With transition-state theory on ωB97M(2)//PBE0-D3(BJ), we obtain for the gas-phase reaction SiMe3(OiPr) → SiMe3(OH) + propene (remark: not checked against measurements) a log10 of the high-pressure rate constant in s⁻¹ (200 °C) of -15.1, a log10 of the high-pressure rate constant in s⁻¹ (300 °C) of -10.0 and a log10 of the high-pressure rate constant in s⁻¹ (400 °C) of -6.5.
Calculations on a substrate-free ultrathin film of anatase-type TiO2 (parent space group I41/amd, (110) orientation, 4 cation layers) (bare) with one-shot HSE06 on r2SCAN+rVV10 orbitals and geometries (remark: not checked against measurements) yield a surface energy (mean of both faces) of 1.0 J/m2.
Calculations on an In atom (bonded to 6 O; 3.69 Å from the defect) at an O vacancy holding one H (charge -1; as H on metal; the missing O was bonded to 1 In, 1 Ga and 1 Zn; nearest metals In at 1.5 Å, Ga at 1.6 Å, Ga at 2.6 Å, Ga at 3.5 Å and Ga at 3.6 Å) in InGaZnO4 (amorphous) with HSE06 on r2SCAN geometries (remark: such values missed their lab check, which had only other elements; a learned potential made the glass; the structure isn't a minimum in HSE06; metals trap two of the electrons, and in HSE06 such forms are almost never as stable as charge +1) yield a quadrupole coupling C_Q of ¹¹⁵In of -113 MHz.
With PBEsol on HSE06 geometries, we obtain for Sb on Al's site in alpha-Al2O3 (R-3c) (charge -1, spin 1/2, about C3 symmetry, nucleus: Al with 6 O at 1.90 to 1.94 Å, 3.13 Å from the atom with the most spin) a quadrupole coupling eQVzz/h of ²⁷Al of 1.83 MHz and a net spin on the atom (in its Voronoi cell) of 0.000 electrons.
With r2SCAN+rVV10, we obtain for the reaction Si-H + H2S → Si-SH + H2 of one molecule with one Si-H bond in hydrogenated amorphous silicon carbonitride (a-SiCN:H, 39 at.% H, Si36N22C28H54 cell) (at one 1.49 Å bond picked as typical, with the attacked Si bonded to H at 1.49, N at 1.74, N at 1.75 and C at 1.88 Å, and the leaving H to 1 Si) (remark: the glass is a bond-switching model) a zero-point correction to the energy of the molecule beside the bond before it reacts (relative to the free gas and the empty glass) of 0.08 eV, a zero-point correction to the transition-state energy (relative to the free gas and the empty glass) of -0.03 eV and a zero-point correction to the reaction energy (from the free gas and the empty glass, with the by-product removed to the gas) of -0.11 eV.
Calculations on the gas-phase reaction SnH3Et → SnH2 + C2H6 with ωB97M-V//PBE0-D3(BJ) (remark: not checked against measurements) yield an activation enthalpy at 298 K (one step) of 231.8 kJ/mol, a Gibbs energy of activation at 298 K and 1 bar (one step) of 229 kJ/mol, a Gibbs energy of activation at 500 K and 1 bar (one step) of 228 kJ/mol and a Gibbs energy of activation at 700 K and 1 bar (one step) of 226 kJ/mol.
With optB88-vdW//rev-vdW-DF2, we obtain for cyclo[CH(SiH2)CHCHCHCH]* + * → cyclo[CH(SiH)CHCHCHCH]* + H* on NiSi(111) (Ni/Si-terminated) (remark: not checked against measurements) a reaction energy (each species adsorbed separately) of -0.28 eV.
Calculations on an inhibitor layer of butylphosphonic acid (bound by BuPO3H2 → PC4H10O3* + ½ H2) on clean (111) surface of copper (1.48 nm² cell) with RPBE//r2SCAN+rVV10 (remark: r2SCAN+rVV10 missed its lab check on layers' densities and losses) yield a reaction energy per added molecule (from 0 to 0.7 per nm²) of 0.37 eV, a reaction energy per added molecule (from 0.7 to 1.3 per nm²) of 0.20 eV, a reaction energy per added molecule (from 1.3 to 2 per nm²) of 0.02 eV, a reaction energy per added molecule (from 2 to 2.7 per nm²) of 0.27 eV, a reaction energy per added molecule (from 2.7 to 3.4 per nm²) of 0.28 eV and a reaction energy per added molecule (from 3.4 to 4 per nm²) of 0.58 eV.
With LAK on r2SCAN geometries, we obtain for an In atom (bonded to 5 O; 3.92 Å from the defect) at an O vacancy holding one H (charge +1; as H on metal; the missing O was bonded to 3 In; nearest metals In at 2.1 Å, In at 2.1 Å, In at 2.6 Å, In at 3.3 Å and Zn at 3.5 Å) in amorphous In-Ga-Zn oxide (In:Ga:Zn = 2:1:2) (remark: such values missed their lab check, which had only other elements; a learned potential made the glass) a quadrupole coupling C_Q of ¹¹⁵In of -264 MHz.
With r2SCAN meta-GGA, we obtain for Si (Fd-3m) (under a constant hydrostatic tension of 2 GPa, in tension along [100], other stresses relaxed, stress and strain counted from the hydrostatic state) a strain enthalpy (at 1% tensile strain) of 0.9 meV/atom, a strain enthalpy (at 2.5% tensile strain) of 5.4 meV/atom, a strain enthalpy (at 5% tensile strain) of 21.6 meV/atom, a strain enthalpy (at 7.5% tensile strain) of 48.6 meV/atom, a strain enthalpy (at 10% tensile strain) of 86.2 meV/atom and a strain enthalpy (at 12.5% tensile strain) of 134.0 meV/atom.
With transition-state theory on r2SCAN+rVV10, we obtain for the etch step (*O)SiF3 + HF(g) + HF(g) → *OH + HF(g) + SiF4(g) (HF breaking the last Si-O back bond, with a second HF as the proton's relay; once the site has reacted with 2 HF) on amorphous SiO2 with 4.1 OH per nm² (at a site where one Si atom starts bonded to F at 1.56, F at 1.57, F at 1.57, O at 1.60 Å, 1.45 nm² cell) (remark: this method missed its lab check on barriers; a higher saddle may lie on the way; one patch of a glass that a learned potential made; one site of one small amorphous model; the products lie above the transition state; the surface is metastable, as it has a lower form) a log10 of the rate constant of crossing the barrier in s⁻¹ (from the adsorbed state, 25 °C) of -2.5, a log10 of the rate constant of crossing the barrier in s⁻¹ (from the adsorbed state, 250 °C) of 3.2 and a log10 of the rate constant of crossing the barrier in s⁻¹ (from the adsorbed state, 600 °C) of 6.2.
With RPBE on r2SCAN geometries, we obtain for Ga on Ru's site at the I2 stacking fault on (0001) in Ru (P63/mmc) (remark: not checked against measurements; the reference site may not be converged) a segregation energy (on the site nearest the fault plane, negative if bound) of -0.465 eV.
Calculations on a Cl atom (bonded to Hf, and to Si of the surface; one of 3 alike) of intact adsorbed HfCl4 on clean β-Si3N4(0001) surface (coverage 0.67 per nm²) with r2SCAN ΔSCF on r2SCAN+rVV10 geometries (remark: its lab check passed, but had no case like this; the surface is metastable, as it has a lower form; partly dissociated, with a bond stretched by over 18%) yield a core-level Cl 2p3/2 binding energy (from the vacuum level of the adsorbate-free surface, calibrated to one measured line) of 205.33 eV.
Calculations on the gas-phase dissociation GaCl(NH2)2⁻ → GaCl(NH2) + NH2⁻ with ωB97M-V//ωB97X-D3(BJ) (remark: not checked against measurements) yield a dissociation energy at 0 K of 3.49 eV.
Calculations on the reaction O-H* + SiH3Me → O-SiH2Me* + H2 (SiH3Me = methylsilane) on amorphous Si2N2O slab bearing NH2 (1.7 nm⁻²), OH (3.4 nm⁻²) and NH (3.4 nm⁻²) (1.18 nm² cell, gas at 10 Pa) with transition-state theory on r2SCAN+rVV10 (remark: this method missed its lab check on sticking probabilities; its edge-sharing tetrahedra may be unusually reactive; one patch of a glass that a learned potential made; the slab has a lower form) yield a log10 of the net rate per site in s⁻¹, ignoring competing reactions (150 °C) of -10.6, a log10 of the net rate per site in s⁻¹, ignoring competing reactions (250 °C) of -8.5, a log10 of the net rate per site in s⁻¹, ignoring competing reactions (350 °C) of -7.0 and a log10 of the net rate per site in s⁻¹, ignoring competing reactions (450 °C) of -5.9.
With RPBE, we obtain for N2H4 on θ = 0.25 ML O (fcc hollows, 2×2) on Ir(111) (coverage 0.98 per nm², intact) a shortest bond from adsorbate N to surface Ir of 2.19 Å.